Relaxed structures from a DFT study of interstitial C near the interface of SiO2 on the polar faces of 4H-SiC (model 3)

They can include metastable forms and reference structures, such as a clean host or a free molecule. Learned potentials proposed many of the starting structures, and made any amorphous part.

A periodic cell (C92H8O62Si119, charge -1, net moment 1 μB), relaxed in HSE06:
281
Lattice="11.0972 0 0 -0.4268 11.089 0 -0.2774 0.1456 26.3739" pbc="T T T"
C 4.152 4.452 0.539
C 3.283 7.466 0.555
C 8.041 0.771 0.686
C 5.042 1.499 0.703
C 10.137 3 0.746
C 7.149 3.747 0.671
C 1.156 5.201 0.705
C 5.513 9.625 0.687
C 0.043 0.041 0.762
C 1.961 2.168 0.755
C 9.289 5.955 0.785
C 6.314 6.694 0.765
C 0.336 8.163 0.785
C 8.52 8.967 0.831
C 2.419 10.401 0.827
Si 3.726 2.729 1.224
Si 2.893 5.695 1.186
Si 9.781 1.253 1.296
Si 6.745 2.011 1.317
Si 0.736 3.492 1.349
Si 8.857 4.233 1.335
Si 5.856 4.959 1.294
Si -0.106 6.439 1.347
Si 5.007 7.919 1.307
Si 4.19 10.864 1.297
Si 8.03 7.191 1.367
Si 2.039 8.646 1.357
Si 10.239 9.431 1.435
Si 7.18 10.165 1.384
Si 1.633 0.527 1.639
C 2.94 5.674 3.034
C 9.734 1.271 3.213
C 6.736 2.007 3.203
C 3.735 2.737 3.152
C 0.757 3.5 3.239
C 8.864 4.231 3.226
C 5.874 4.957 3.183
C -0.107 6.445 3.214
C 8.017 7.211 3.243
C 5.003 7.924 3.203
C 2.052 8.65 3.227
C 4.168 10.867 3.209
C 10.177 9.419 3.308
C 7.164 10.152 3.252
C 1.612 0.525 3.425
Si 8.445 2.508 3.842
Si 5.442 3.24 3.812
Si 2.483 4.002 3.803
Si 7.582 5.471 3.837
Si 4.578 6.184 3.801
Si 1.639 6.887 3.754
Si 6.295 0.286 3.852
Si 3.341 1.031 3.886
Si 0.321 1.796 3.913
Si 10.583 4.754 3.864
Si 9.744 7.692 3.914
Si 6.709 8.418 3.855
Si 3.72 9.141 3.865
Si 8.878 10.648 3.886
Si 0.769 9.838 3.995
C 1.966 6.505 5.451
C 6.276 0.295 5.747
C 8.431 2.533 5.741
C 5.455 3.24 5.718
C 2.514 3.897 5.723
C 7.591 5.476 5.737
C 4.671 6.171 5.716
C 1.04 7.529 5.715
C 6.632 8.448 5.748
C 3.327 1.022 5.777
C 0.293 1.871 5.791
C 10.576 4.818 5.764
C 9.528 7.772 5.791
C 3.661 9.159 5.77
C 8.825 10.685 5.774
C 0.674 10.09 5.852
Si 6.724 2.019 6.348
Si 5.911 4.958 6.345
Si 1.577 0.66 6.418
Si 9.702 1.314 6.382
Si 3.769 2.719 6.368
Si 0.767 3.58 6.374
Si 8.877 4.266 6.355
Si 3.057 5.545 6.4
Si -0.292 6.592 6.432
Si 7.898 7.227 6.378
Si 4.946 7.922 6.364
Si 10.093 9.461 6.418
Si 7.123 10.155 6.369
Si 4.149 10.873 6.383
Si 1.912 8.87 6.474
C 6.715 2.023 8.237
C 8.863 4.26 8.244
C 5.859 4.983 8.242
C 1.594 0.594 8.321
C 9.706 1.298 8.263
C 3.735 2.773 8.259
C 0.757 3.539 8.273
C 2.886 5.722 8.276
C -0.131 6.495 8.312
C 7.975 7.212 8.269
C 4.983 7.936 8.261
C 2.015 8.721 8.347
C 10.12 9.442 8.316
C 7.137 10.148 8.263
C 4.149 10.898 8.273
Si 7.152 3.757 8.836
Si 10.977 0.079 8.933
Si 8 0.789 8.86
Si 4.999 1.539 8.875
Si 2.034 2.311 8.927
Si 10.142 3.022 8.87
Si 4.153 4.487 8.902
Si 1.163 5.262 8.896
Si 9.268 5.991 8.897
Si 6.28 6.717 8.873
Si 3.283 7.455 8.91
Si 8.42 8.925 8.922
Si 5.426 9.661 8.883
Si 2.444 10.438 8.943
Si 0.305 8.22 8.952
C 7.992 0.779 10.736
C 7.152 3.763 10.702
C 10.97 0.083 10.849
C 4.985 1.544 10.762
C 2.036 2.312 10.838
C 10.139 3.008 10.755
C 4.136 4.497 10.792
C 1.162 5.263 10.808
C 9.294 5.996 10.78
C 6.295 6.724 10.753
C 3.278 7.446 10.831
C 8.437 8.916 10.84
C 5.426 9.659 10.773
C 2.442 10.433 10.834
C 0.317 8.23 10.876
Si 6.712 2.031 11.279
Si 8.868 4.258 11.309
Si 5.863 4.994 11.305
Si 1.592 0.583 11.443
Si 9.654 1.308 11.424
Si 0.728 3.538 11.408
Si 8.002 7.171 11.438
Si 5.003 7.929 11.387
Si 7.139 10.149 11.384
Si 4.161 10.905 11.397
Si 3.752 2.791 11.473
Si 2.857 5.716 11.469
Si -0.103 6.496 11.46
Si 2.033 8.715 11.491
Si 10.132 9.454 11.515
C 6.705 2.012 13.09
C 8.898 4.27 13.132
C 5.846 5.002 13.121
C 1.593 0.611 13.327
C 0.697 3.539 13.292
C 5.014 7.896 13.264
C 7.127 10.125 13.261
C 4.182 10.9 13.282
C 9.597 1.32 13.353
C 2.853 5.692 13.435
C -0.074 6.507 13.383
C 8.013 7.122 13.365
C 2.069 8.741 13.433
C 3.787 2.798 13.454
C 10.142 9.479 13.477
Si 6.316 0.35 13.771
Si 0.225 1.816 13.837
Si 6.727 8.367 13.836
Si 3.35 1.041 13.917
Si 8.271 2.672 13.852
Si 5.64 3.317 13.883
Si 10.503 4.78 13.883
Si 7.525 5.279 13.874
Si 4.621 6.154 13.856
Si 2.378 3.93 14.036
Si 1.638 7.013 14.032
Si 9.701 7.701 14.009
Si 3.845 9.177 13.961
Si 8.766 10.677 13.99
Si 0.793 10.013 14.063
C 7.153 3.745 15.097
O 6.448 0.574 15.388
O 3.409 0.859 15.541
O 0.076 1.886 15.45
O 10.206 4.851 15.518
O 4.847 5.953 15.468
H 9.685 7.672 15.492
O 6.698 8.267 15.462
O 4.222 9.154 15.594
O 8.452 10.684 15.627
O 2.038 3.648 15.671
O 1.762 7.206 15.674
O 0.997 10.263 15.711
H 7.158 3.739 16.181
Si 7.108 11.108 16.445
Si 1.002 2.662 16.512
Si 5.545 8.755 16.483
Si 2.382 0.183 16.586
Si 10.513 4.898 17.099
Si 4.712 6.057 17.061
Si 1.863 6.765 17.224
O 1.69 1.461 17.33
O 6.295 9.959 17.27
O 7.923 1.195 17.462
O -0.006 3.442 17.507
O 0.595 5.875 17.507
O 3.18 5.887 17.486
O 5.213 7.541 17.497
O 5.515 4.871 17.784
O 2.708 10.54 17.8
O 9.328 5.512 18.023
O 1.828 7.857 18.415
Si 7.622 1.669 18.953
O 7.062 3.184 18.983
Si 5.748 4.103 19.182
Si 9.638 6.276 19.446
O 10.519 7.654 19.432
Si 2.596 10.529 19.411
O 4.499 3.163 19.598
O 6.542 0.695 19.677
Si 0.922 8.221 19.72
O 9.011 1.597 19.78
O 1.177 9.83 19.838
O 3.855 9.617 19.893
O 3.086 0.936 20.041
O 8.191 6.688 20.013
O 6.005 5.214 20.321
O 10.427 5.17 20.344
O 5.896 7.863 20.518
Si 3.866 2.181 20.731
Si 6.79 6.545 20.791
Si 4.793 8.937 21.023
O 1.371 7.625 21.164
Si 6.292 0.61 21.288
Si 9.071 1.675 21.389
O 5.035 1.547 21.655
O 2.93 3.061 21.695
O 5.597 10.166 21.724
O 9.461 3.168 21.814
Si 10.38 4.487 21.807
O 10.119 0.627 22.011
O 7.61 1.25 21.968
O 3.821 8.142 22.022
O 2.813 5.706 22.062
Si 2.486 7.279 22.29
O 0.724 4.149 22.419
O 7.125 6.349 22.363
Si 2.326 4.256 22.591
O 9.662 5.553 22.759
O 8.774 9.612 23.284
Si 8.275 5.97 23.427
Si 9.511 11.043 23.465
O 2.042 7.594 23.844
O -0.118 11.042 24.128
O 2.764 4.16 24.154
O 8.67 7.255 24.297
Si 8.077 8.72 24.444
O 9.024 0.81 24.47
O 7.825 4.863 24.48
O 6.472 8.61 24.53
O 5.34 4.148 24.553
O 7.144 2.401 24.673
O 4.09 6.386 24.724
O 3.987 9.094 24.674
O 5.971 11.083 24.682
Si 3.195 7.715 25.042
Si 3.964 4.798 25.068
Si 7.598 0.971 25.215
Si 6.789 3.859 25.194
Si 5.4 9.655 25.212
Si 0.825 0.401 25.586
O 1.349 1.976 25.726
O 8.553 9.398 25.817
O 1.759 10.579 25.792
H 4.779 1.616 25.98
H 9.894 3.169 26.023
H 0.786 5.314 25.985
H 6.056 6.85 26.045
H 9.012 6.111 26.071
H 0.042 8.342 26.063

A periodic cell (C92H8O62Si119, charge -1, net moment 1 μB), relaxed in HSE06:
281
Lattice="11.0972 0 0 -0.4268 11.089 0 -0.2774 0.1456 26.3739" pbc="T T T"
C 4.118 4.482 0.607
C 3.265 7.476 0.592
C 0.032 0.052 0.744
C 8.029 0.782 0.685
C 5.028 1.517 0.711
C 10.125 3.009 0.739
C 7.134 3.76 0.687
C 1.161 5.198 0.708
C 6.294 6.701 0.746
C 5.505 9.637 0.69
C 1.955 2.171 0.75
C 9.291 5.963 0.778
C 0.331 8.171 0.765
C 8.507 8.976 0.812
C 2.407 10.403 0.836
Si 3.709 2.739 1.246
Si 9.77 1.262 1.292
Si 6.735 2.022 1.324
Si 0.727 3.488 1.342
Si 8.851 4.246 1.337
Si 5.843 4.975 1.312
Si 2.858 5.725 1.266
Si -0.093 6.443 1.33
Si 8.011 7.196 1.332
Si 5.001 7.932 1.311
Si 4.181 10.876 1.294
Si 2.016 8.65 1.379
Si 10.23 9.439 1.408
Si 7.175 10.174 1.387
Si 1.618 0.533 1.629
C 9.724 1.271 3.206
C 6.726 2.02 3.208
C 3.72 2.748 3.168
C 0.748 3.487 3.227
C 8.857 4.244 3.227
C 5.852 4.971 3.196
C 2.885 5.715 3.173
C -0.072 6.448 3.182
C 7.962 7.204 3.193
C 4.989 7.937 3.199
C 4.162 10.88 3.205
C 2.028 8.657 3.264
C 10.178 9.411 3.264
C 7.161 10.16 3.255
C 1.609 0.528 3.417
Si 8.441 2.518 3.843
Si 5.431 3.252 3.82
Si 2.455 3.988 3.825
Si 7.575 5.484 3.841
Si 4.578 6.208 3.828
Si 6.296 0.295 3.854
Si 3.335 1.037 3.887
Si 0.307 1.783 3.907
Si 10.576 4.75 3.867
Si 1.597 6.925 3.853
Si 9.656 7.646 3.862
Si 6.707 8.431 3.859
Si 3.723 9.16 3.863
Si 0.741 9.866 3.944
Si 8.882 10.635 3.897
C 9.81 6.98 5.567
C 6.273 0.31 5.745
C 8.413 2.573 5.739
C 5.432 3.253 5.72
C 2.476 3.978 5.734
C 7.534 5.494 5.733
C 4.583 6.209 5.727
C 9.268 8.291 5.654
C 6.58 8.465 5.743
C 3.318 1.039 5.774
C 0.33 1.74 5.79
C 10.637 4.583 5.761
C 1.652 6.914 5.758
C 3.675 9.179 5.758
C 0.727 9.89 5.826
C 8.806 10.809 5.779
Si 6.718 2.034 6.343
Si 8.87 4.29 6.34
Si 5.853 4.979 6.343
Si 7.897 7.261 6.339
Si 1.611 0.527 6.403
Si 9.688 1.373 6.388
Si 3.746 2.761 6.366
Si 0.797 3.429 6.389
Si 2.911 5.696 6.37
Si 0.042 6.249 6.43
Si 4.937 7.945 6.369
Si 1.995 8.65 6.406
Si 7.131 10.166 6.359
Si 4.153 10.889 6.378
Si 10.076 9.632 6.47
C 6.722 2.025 8.231
C 8.877 4.263 8.232
C 5.862 4.987 8.235
C 8.016 7.218 8.23
C 1.61 0.553 8.306
C 9.718 1.306 8.27
C 3.739 2.769 8.253
C 0.779 3.499 8.287
C 2.891 5.715 8.27
C -0.062 6.457 8.302
C 4.993 7.933 8.263
C 2.03 8.67 8.299
C 10.147 9.458 8.341
C 7.15 10.15 8.255
C 4.158 10.891 8.265
Si 7.163 3.761 8.822
Si 8.011 0.791 8.854
Si 5.008 1.535 8.866
Si 2.052 2.276 8.926
Si 10.152 3.021 8.875
Si 4.16 4.485 8.886
Si 1.199 5.224 8.931
Si 9.302 5.992 8.852
Si 6.309 6.719 8.851
Si 3.3 7.433 8.921
Si 0.328 8.201 8.932
Si 8.439 8.928 8.904
Si 5.441 9.658 8.876
Si 2.456 10.397 8.914
Si 10.993 0.086 8.952
C 8.006 0.776 10.73
C 7.167 3.761 10.691
C 6.32 6.721 10.734
C 4.997 1.537 10.753
C 2.053 2.29 10.836
C 10.153 3.005 10.757
C 4.149 4.49 10.782
C 1.185 5.239 10.826
C 9.321 5.995 10.75
C 3.296 7.433 10.835
C 8.454 8.913 10.827
C 5.443 9.654 10.765
C 2.456 10.407 10.813
C -0.111 0.084 10.858
C 0.335 8.216 10.861
Si 6.726 2.027 11.269
Si 8.884 4.26 11.296
Si 5.879 4.991 11.29
Si 1.612 0.565 11.442
Si 9.666 1.307 11.425
Si 0.744 3.518 11.413
Si 8.026 7.167 11.419
Si 5.024 7.922 11.377
Si 7.156 10.144 11.374
Si 4.173 10.894 11.384
Si 3.767 2.782 11.466
Si 2.877 5.703 11.476
Si -0.085 6.484 11.451
Si 2.048 8.699 11.487
Si 10.149 9.446 11.504
C 6.719 2.007 13.08
C 8.912 4.269 13.121
C 5.86 4.998 13.107
C 1.612 0.599 13.325
C 0.713 3.527 13.294
C 8.031 7.116 13.349
C 5.032 7.889 13.254
C 7.143 10.119 13.252
C 4.195 10.892 13.271
C 9.61 1.315 13.353
C 3.802 2.791 13.449
C 2.869 5.684 13.438
C -0.059 6.498 13.376
C 2.085 8.731 13.427
C 10.158 9.472 13.47
Si 6.33 0.344 13.759
Si 0.241 1.805 13.837
Si 8.284 2.669 13.843
Si 6.746 8.36 13.825
Si 3.367 1.033 13.914
Si 5.655 3.313 13.872
Si 10.517 4.773 13.879
Si 7.54 5.276 13.861
Si 4.639 6.148 13.85
Si 2.394 3.921 14.036
Si 1.652 7.006 14.029
Si 9.716 7.694 14
Si 3.862 9.168 13.952
Si 8.78 10.672 13.985
Si 0.81 10.003 14.061
C 7.167 3.743 15.086
O 6.458 0.566 15.377
O 0.094 1.873 15.45
O 3.427 0.849 15.538
O 10.219 4.845 15.514
O 4.864 5.945 15.463
H 9.695 7.662 15.483
O 6.717 8.258 15.451
O 4.238 9.142 15.585
O 8.463 10.683 15.622
O 2.054 3.641 15.671
O 1.765 7.204 15.671
O 1.015 10.254 15.709
H 7.171 3.737 16.17
Si 7.116 11.104 16.436
Si 1.016 2.656 16.509
Si 5.563 8.745 16.472
Si 2.398 0.177 16.585
Si 10.524 4.892 17.096
Si 4.721 6.051 17.055
Si 1.869 6.766 17.222
O 1.706 1.457 17.328
O 6.308 9.95 17.259
O 7.917 1.193 17.458
O 0.007 3.436 17.503
O 0.605 5.87 17.506
O 3.189 5.894 17.479
O 5.234 7.532 17.489
O 5.509 4.857 17.781
O 2.717 10.541 17.807
O 9.339 5.503 18.023
O 1.83 7.856 18.416
Si 7.611 1.66 18.95
O 7.046 3.172 18.988
Si 5.737 4.098 19.185
Si 9.634 6.278 19.444
O 10.521 7.652 19.43
Si 2.588 10.536 19.419
O 4.482 3.171 19.615
O 6.534 0.684 19.676
Si 0.923 8.221 19.72
O 9.002 1.592 19.775
O 1.167 9.832 19.834
O 3.84 9.622 19.911
O 8.182 6.696 19.993
O 3.071 0.943 20.052
O 6.001 5.218 20.314
O 10.412 5.183 20.364
O 5.882 7.867 20.509
Si 3.853 2.185 20.748
Si 6.783 6.553 20.776
Si 4.783 8.937 21.032
O 1.374 7.63 21.168
Si 6.284 0.605 21.287
Si 9.062 1.675 21.383
O 5.029 1.543 21.657
O 2.931 3.063 21.73
O 5.593 10.163 21.731
O 9.446 3.168 21.807
Si 10.364 4.487 21.821
O 10.115 0.635 22.008
O 7.603 1.248 21.964
O 3.819 8.137 22.037
O 2.798 5.707 22.09
O 7.121 6.364 22.347
Si 2.478 7.283 22.304
O 0.709 4.146 22.428
Si 2.309 4.258 22.619
O 9.641 5.533 22.79
O 8.755 9.624 23.27
Si 8.25 5.98 23.43
Si 9.498 11.052 23.462
O 2.026 7.605 23.857
O -0.129 11.043 24.122
O 2.721 4.175 24.192
O 8.653 7.27 24.29
Si 8.055 8.735 24.429
O 9.008 0.822 24.461
O 7.753 4.896 24.485
O 6.45 8.622 24.517
O 5.28 4.127 24.617
O 7.134 2.42 24.68
O 3.968 9.096 24.698
O 5.953 11.097 24.684
O 4.059 6.39 24.758
Si 3.916 4.81 25.12
Si 3.168 7.723 25.067
Si 7.584 0.984 25.213
Si 6.755 3.868 25.214
Si 5.387 9.666 25.214
Si 0.821 0.398 25.579
O 1.371 1.965 25.718
O 8.526 9.424 25.798
O 1.742 10.555 25.8
H 4.759 1.643 25.988
H 9.878 3.182 26.016
H 0.862 5.3 25.985
H 6.009 6.841 26.027
H 0.064 8.352 26.044
H 9.03 6.106 26.064

A periodic cell (C92H8O62Si119, charge -2), relaxed in HSE06:
281
Lattice="11.0972 0 0 -0.4268 11.089 0 -0.2774 0.1456 26.3739" pbc="T T T"
C 3.287 7.464 0.548
C 4.119 4.504 0.608
C 0.059 0.062 0.745
C 8.04 0.793 0.692
C 5.046 1.554 0.698
C 7.133 3.778 0.692
C 5.52 9.649 0.686
C 2.453 10.476 0.703
C 1.945 2.205 0.771
C 10.127 3.018 0.766
C 1.146 5.212 0.755
C 9.292 5.97 0.8
C 6.318 6.719 0.772
C 0.339 8.16 0.77
C 8.529 8.987 0.83
Si 3.713 2.757 1.25
Si 2.062 8.736 1.226
Si 9.787 1.264 1.305
Si 6.743 2.041 1.333
Si 8.844 4.249 1.349
Si 5.842 4.996 1.326
Si 2.85 5.737 1.278
Si 5.005 7.944 1.31
Si 4.207 10.916 1.29
Si 0.721 3.503 1.391
Si -0.104 6.446 1.385
Si 8.035 7.211 1.373
Si 10.259 9.447 1.418
Si 7.187 10.182 1.39
Si 1.656 0.527 1.636
C 2.206 9.156 2.95
C 9.732 1.275 3.221
C 6.75 2.051 3.213
C 3.735 2.754 3.171
C 8.818 4.221 3.233
C 5.839 4.998 3.211
C 2.871 5.659 3.176
C -0.171 6.366 3.247
C 4.997 7.942 3.195
C 4.266 10.984 3.19
C 0.725 3.512 3.269
C 8.024 7.22 3.252
C 10.195 9.421 3.277
C 7.18 10.166 3.255
C 1.607 0.618 3.425
Si 5.436 3.265 3.827
Si 2.465 3.956 3.841
Si 7.561 5.482 3.85
Si 4.534 6.232 3.849
Si 3.791 9.266 3.803
Si 6.341 0.338 3.858
Si 3.357 1.048 3.888
Si 0.315 1.811 3.925
Si 8.438 2.506 3.852
Si 10.507 4.699 3.881
Si 9.767 7.691 3.897
Si 6.718 8.43 3.855
Si 0.794 9.892 3.946
Si 8.902 10.639 3.878
Si 1.497 6.629 4.023
C 1.824 8.294 4.097
C 5.441 3.255 5.732
C 7.567 5.473 5.749
C 4.56 6.213 5.748
C 6.724 8.42 5.749
C 3.806 9.219 5.721
C 6.314 0.306 5.753
C 3.337 1.036 5.785
C 0.31 1.797 5.807
C 8.428 2.501 5.753
C 2.469 3.951 5.75
C 10.527 4.707 5.778
C 9.736 7.686 5.792
C 0.724 9.986 5.84
C 8.864 10.64 5.772
C 1.546 6.725 5.912
Si 2.016 8.598 5.988
Si 1.607 0.564 6.425
Si 9.712 1.274 6.387
Si 6.721 2.019 6.358
Si 3.745 2.747 6.378
Si 0.746 3.508 6.393
Si 8.84 4.225 6.372
Si 5.851 4.988 6.353
Si 2.885 5.652 6.441
Si 8.013 7.202 6.368
Si 4.996 7.951 6.358
Si 10.165 9.425 6.412
Si 7.155 10.145 6.367
Si 4.181 10.89 6.388
Si -0.139 6.409 6.458
C 6.714 2.011 8.248
C 5.857 4.976 8.249
C 1.607 0.558 8.323
C 9.711 1.271 8.27
C 3.735 2.761 8.269
C 0.757 3.507 8.292
C 8.858 4.237 8.259
C 2.893 5.693 8.32
C -0.123 6.454 8.336
C 8.005 7.194 8.261
C 5 7.927 8.258
C 2.026 8.654 8.252
C 10.141 9.411 8.313
C 7.153 10.13 8.264
C 4.16 10.885 8.276
Si 7.147 3.743 8.842
Si 8.004 0.771 8.86
Si 4.995 1.519 8.877
Si 2.04 2.274 8.928
Si 10.142 2.994 8.877
Si 4.155 4.473 8.911
Si 1.174 5.232 8.926
Si 9.279 5.97 8.904
Si 6.294 6.71 8.861
Si 3.275 7.449 8.891
Si 0.354 8.193 8.917
Si 8.444 8.907 8.916
Si 5.435 9.646 8.875
Si 2.443 10.353 8.879
Si 10.565 11.135 8.926
C 7.997 0.759 10.739
C 7.154 3.744 10.71
C 6.308 6.706 10.749
C 4.988 1.524 10.766
C 2.042 2.284 10.843
C 10.143 2.983 10.764
C 4.144 4.474 10.804
C 1.168 5.232 10.831
C 9.301 5.971 10.789
C 3.292 7.423 10.833
C 8.448 8.894 10.84
C 5.436 9.639 10.771
C 2.448 10.395 10.806
C 10.55 11.146 10.847
C 0.328 8.201 10.868
Si 6.714 2.01 11.278
Si 8.872 4.236 11.313
Si 5.869 4.978 11.306
Si 1.605 0.547 11.428
Si 9.661 1.282 11.421
Si 0.734 3.509 11.414
Si 8.011 7.151 11.435
Si 5.01 7.909 11.379
Si 7.146 10.127 11.378
Si 4.159 10.878 11.379
Si 3.757 2.768 11.473
Si 2.867 5.698 11.469
Si -0.095 6.476 11.458
Si 2.042 8.687 11.476
Si 10.146 9.426 11.504
C 6.711 1.991 13.092
C 8.904 4.247 13.139
C 5.853 4.984 13.125
C 1.601 0.584 13.322
C 0.703 3.514 13.3
C 5.022 7.876 13.263
C 7.134 10.104 13.26
C 4.184 10.876 13.273
C 9.604 1.296 13.355
C 2.859 5.672 13.443
C -0.069 6.485 13.387
C 8.019 7.101 13.368
C 2.075 8.718 13.431
C 3.792 2.776 13.459
C 10.148 9.457 13.478
Si 6.316 0.326 13.761
Si 0.234 1.79 13.835
Si 6.734 8.347 13.833
Si 3.355 1.017 13.911
Si 8.277 2.648 13.853
Si 5.645 3.296 13.882
Si 10.511 4.759 13.884
Si 7.532 5.259 13.876
Si 4.627 6.136 13.854
Si 2.385 3.91 14.037
Si 1.642 6.993 14.03
Si 9.708 7.681 14.008
Si 3.848 9.155 13.953
Si 8.772 10.656 13.988
Si 0.8 9.988 14.058
C 7.157 3.722 15.1
O 6.437 0.544 15.382
O 3.414 0.838 15.539
O 0.086 1.861 15.451
O 10.217 4.835 15.524
O 4.849 5.938 15.472
H 9.689 7.651 15.492
O 6.705 8.251 15.463
O 4.223 9.132 15.593
O 8.451 10.674 15.63
O 2.045 3.632 15.677
O 1.753 7.188 15.678
O 1.002 10.242 15.712
H 7.16 3.714 16.184
Si 7.1 11.092 16.437
Si 1.008 2.644 16.509
Si 5.548 8.738 16.477
Si 2.385 0.166 16.582
Si 10.522 4.88 17.103
Si 4.709 6.046 17.061
Si 1.86 6.755 17.226
O 1.695 1.444 17.331
O 6.295 9.941 17.27
O 7.893 1.188 17.456
O 0.002 3.423 17.51
O 0.599 5.859 17.527
O 3.179 5.884 17.493
O 5.218 7.527 17.498
O 5.499 4.855 17.791
O 2.709 10.534 17.807
O 9.336 5.49 18.031
O 1.825 7.853 18.416
Si 7.592 1.656 18.947
O 7.032 3.169 18.994
Si 5.727 4.1 19.195
Si 9.635 6.274 19.446
O 10.518 7.65 19.433
Si 2.581 10.535 19.416
O 4.472 3.177 19.633
O 6.514 0.683 19.677
Si 0.922 8.217 19.722
O 8.986 1.585 19.766
O 1.163 9.829 19.836
O 3.836 9.627 19.911
O 3.061 0.943 20.048
O 8.182 6.695 19.989
O 6.001 5.221 20.321
O 10.413 5.186 20.373
O 5.889 7.876 20.487
Si 3.839 2.181 20.757
Si 6.783 6.561 20.773
Si 4.786 8.935 21.023
O 1.377 7.627 21.167
Si 6.272 0.605 21.289
Si 9.05 1.671 21.374
O 5.012 1.534 21.664
O 2.91 3.048 21.74
O 5.591 10.16 21.729
O 9.444 3.162 21.793
Si 10.356 4.484 21.827
O 10.096 0.625 21.989
O 7.588 1.259 21.957
O 3.831 8.116 22.016
O 2.796 5.69 22.062
O 7.117 6.39 22.343
Si 2.49 7.266 22.294
O 0.699 4.149 22.438
Si 2.302 4.255 22.625
O 9.616 5.517 22.794
O 8.804 9.621 23.282
Si 8.234 5.993 23.436
Si 9.507 11.069 23.462
O 2.059 7.579 23.848
O -0.123 11.144 24.109
O 2.717 4.191 24.193
O 8.666 7.275 24.287
Si 8.08 8.745 24.44
O 8.996 0.817 24.453
O 7.708 4.929 24.489
O 6.474 8.651 24.506
O 5.264 4.07 24.623
O 7.174 2.441 24.683
O 4.119 6.371 24.713
O 3.993 9.084 24.68
O 5.948 11.119 24.686
Si 3.221 7.693 25.048
Si 3.925 4.804 25.124
Si 7.585 0.995 25.225
Si 6.746 3.871 25.227
Si 5.398 9.679 25.216
Si 0.832 0.516 25.566
O 1.276 2.11 25.733
O 1.839 10.81 25.676
O 8.548 9.418 25.811
H 4.778 1.697 25.975
H 9.899 3.194 26.044
H 0.807 5.332 26.033
H -0.021 8.27 26.049
H 9.026 6.124 26.087
H 6.07 6.855 26.052
